Calculated properties

| Compound | Space group | System | Method | Remark | Result |
|---|---|---|---|---|---|
| clean Si(100)-p(2×2) with buckled dimers | - | N atom (bonded to C and Ta) of intact adsorbed Ta(NtBu)(NEt2)3, adsorbed at an areal density of 0.42/nm² | r²SCAN ΔSCF on r²SCAN+rVV10 geometries | not checked against measurements; at best metastable, as a reacted form is lower | core-level N 1s binding-energy shift (relative to N bonded to C and Ta in gaseous Ta(NtBu)(NEt2)3) 0.76 eV; initial-state part of the N 1s shift (relative to N bonded to C and Ta in gaseous Ta(NtBu)(NEt2)3) 2.24 eV; final-state (screening) part of the N 1s shift (relative to N bonded to C and Ta in gaseous Ta(NtBu)(NEt2)3) -1.48 eV |
| rock-salt PbSe | Fm-3m | As(Se) center | r²SCAN+rVV10 with HSE06 band edges | this method missed its lab check | highest stable charge state 0.00 e; lowest value of q among the stable charge states -1 e |
| amorphous In-Ga mixed oxide with a molar In-to-Ga ratio of 1:2 | - | O atom (bonded to 1 In and 3 Ga; 3.15 Å from the defect) at an O vacancy with one H 3.6 Å away (charge -1; as H on metal; the missing O was bonded to 1 In and 2 Ga; the metals nearest to the vacant site are In at 1.5 Å, Ga at 1.7 Å, In at 2.5 Å, Ga at 3.0 Å and Ga at 3.3 Å) | LAK on r²SCAN geometries | such values missed their lab check; a learned potential made the glass; metals trap two of the electrons, and in HSE06 such forms are almost never as stable as charge +1 | ¹⁷O quadrupolar coupling constant C_Q -0.99 MHz |
| a-Si:H (10% H, H12Si108 cell) | - | reaction Si-H + H2S → Si-SH + H2 of one molecule with one Si-H bond, selected Si–H bond, r = 1.5 Å, low TS energy, Si (attacked) bound to 1 H and 3 Si, H (leaving) bound to 1 Si | transition-state theory on r²SCAN+rVV10 | not checked against measurements; a learned potential made the glass; other bonds change too; some cells of the glass have a lower form; the highest of 3 saddles; a higher saddle may lie on the way; the gap nearly closes, so one determinant may be unreliable; no tunnelling or back reaction | base-10 logarithm of the per-bond reaction rate in s⁻¹ under equilibrium with the gas phase (p = 1 bar, T = 400 °C) 0.6; base-10 logarithm of the per-bond reaction rate in s⁻¹ under equilibrium with the gas phase (p = 1 bar, T = 900 °C) 3.7 |
| HF2⁻-induced splitting of GeH2F-SiH3 (SiGe model cluster) at its Ge–Si bond under aqueous conditions | - | 3 additional explicit water molecules, 1 M etchant, associative mechanism | ωB97M-V/SMD//B3LYP-D4 | this method missed its lab check; in ωB97M-V/SMD it lies below a neighboring minimum, so is no barrier from that side | Gibbs free energy of the third transition state (Ge–F bond formation with 2 H transfers) relative to the separated reactants at 25 °C 145.4 kJ/mol |
| Co substituting for Cu at the Σ5 (310)[001] symmetric tilt grain boundary in θ-CuAl2 | - | solute coverage 1.1 atoms/nm² | PBEsol + Landauer transport | the same calculation in r2SCAN missed its lab check on pure metals' clean boundaries; may include another fault beside the boundary; may not be converged | solute contribution to the specific grain boundary resistance 0.047 fΩ m²; area-normalized resistance 0.494 fΩ m²; 1 − T̄ (T̄ = mean electron transmission probability) 32.1 %; conductance per area from the Landauer formula 0.6496 ×10¹⁵ S/m² |
| wurtzite GaN | P6_3mc | Sr(Ga) center, charge -1, atom: N with 3 Ga at 1.88 Å and 1 Sr at 2.33 Å, 2.3 Å from the defect | r²SCAN ΔSCF | such values missed their lab check | N 1s core-level shift relative to the perfect crystal -1.43 eV; N 1s BE shift due to initial-state effects, relative to the perfect lattice -1.55 eV; ΔEB(N 1s) due to final-state effects (vs. the pristine host) 0.12 eV |
| the reaction Rh(EtCp)(chd)* → Rh(cyclo[C(CHCH3)CHCHCHCH])(chd)* + H* on Rh(111) precovered with 5.7 NH per nm² | - | 1.57 nm² cell, chd: 1,3-cyclohexadiene | harmonic transition-state theory on optB88-vdW//rev-vdW-DF2 | the same calculation in rev-vdW-DF2 missed its lab check on clean surfaces' barriers; the barrier may be too high, as the path starts above the reactants' lowest state; any barrier to entering the layer is left out; may be too fast, as any rise to the separated fragments isn't counted | log10 of the reactive sticking coefficient at 300 °C, neglecting site blocking by the layer -6.1 |
| ordered In0.25Al0.75As | P-43m | Mo(i) center, ordered phase of the alloy | DD-RSH-CAM | a lower state may be missing; less sure for a partly filled d or f shell; a charge may not be stable; this method missed its lab check | charge-state transition level (3+/2+) referenced to the VBM 0.10 eV; charge-state transition level (3+/2+) under the CBM 2.16 eV |
| Ir(111) with a quarter monolayer of O adsorbed at fcc hollows in a (2×2) pattern | - | S atom (in OS; bonded to O, and to O and Ir of the surface) of reacted SOCl2 (split into ClOS (on Ir and O) and Cl (on Ir)), adsorbed at an areal density of 0.98/nm² | r²SCAN ΔSCF on r²SCAN+rVV10 geometries | other products may be lower | S 2p3/2 BE (vs. EF, one-point calibration to experiment) 165.37 eV |
| host Si-O bond close to the interface of an amorphous La2O3 film on amorphous SiO2 | - | 2.7 Å into the amorphous SiO2 from interface 1, total charge 0, reaction: Si-O + HCl → Si-Cl + H-O | HISS | one path at one site in one model; may include a change elsewhere in the stack; not checked against measurements | energy barrier from the initial state to the transition state 3.14 eV; reverse barrier 3.78 eV; reaction energy -0.65 eV |
| MoCl5 adsorbed on the clean AlN(10-10) surface | - | 1.08 intact molecules per nm² | rev-vdW-DF2//r²SCAN+rVV10 | not checked against measurements; partly dissociated, with a bond stretched by over 18%; at best metastable, as a reacted form is lower in r2SCAN+rVV10 | adsorption energy E_ads (negative = exothermic) -5.17 eV |